crystal, symmetry, case, theory, remark, result
monoclinic Bi2O2Se, C2/c, "interstitial H atom, Δμ at the growth limit of lowest defect ΔH_f", r2SCAN+rVV10 with HSE06 band edges, -, formation energy with Fermi level at valence band top (charge +1) -0.53 eV; formation energy with Fermi level at valence band top (charge 0) 1.08 eV; formation energy with Fermi level at valence band top (charge -1) 2.94 eV
orthorhombic ZnAlON, Pmc21, "vacant Al site, equilibrated with the crystal's decomposition phases", r2SCAN with HSE06 band edges, further charges may be stable, formation energy with Fermi level at valence band top (charge +3) 2.71 eV; formation energy with Fermi level at valence band top (charge +2) 3.86 eV; formation energy with Fermi level at valence band top (charge +1) 4.83 eV; formation energy with Fermi level at valence band top (charge 0) 6.80 eV; formation energy with Fermi level at valence band top (charge -1) 6.86 eV; formation energy with Fermi level at valence band top (charge -2) 8.84 eV